Calculated properties

formula, system, functional, remark, nuclear quadrupole coupling constant C_Q of ⁷¹Ga [MHz], EFG asymmetry parameter η
amorphous gallium zinc oxide with an atomic Ga:Zn ratio of 1:1, "Ga atom (bonded to 4 O; to 5 O without the defect; 1.97 Å from the defect) at an O vacancy (charge +2; the missing O was bonded to 2 Ga and 1 Zn; nearest metals Ga at 1.6 Å, Ga at 2.0 Å, Zn at 2.0 Å, Zn at 3.0 Å and Zn at 3.4 Å)", r2SCAN, such values missed their lab check; a learned potential made the glass; includes a lasting rearrangement of the glass, -13.2, 0.73